## Ga_i near the a-Al2O3/a-InGaZn4O7 interface, 1.0 Å into the amorphous InGaZn4O7 from interface 1, bonded to 5 O at charge +3, bonded to 3 O + 1 Zn at charge +1
HSE06 results
remark: one site in one model; one charge is only metastable; includes a wider rearrangement of the stack; the defect moves or rebonds away from this site; this method missed its lab check
E(+3/+2) − E_V, with E_V of amorphous InGaZn4O7: 3.77 eV
depth of the (+3/+2) defect level below the conduction band edge of amorphous InGaZn4O7: -1.30 eV
E(+3/+2) − E_V, with E_V of amorphous Al2O3: 3.66 eV
depth of the (+3/+2) defect level below the conduction band edge of amorphous Al2O3: 1.77 eV
E(+3/+1) − E_V, with E_V of amorphous InGaZn4O7: 2.91 eV
depth of the (+3/+1) defect level below the conduction band edge of amorphous InGaZn4O7: -0.44 eV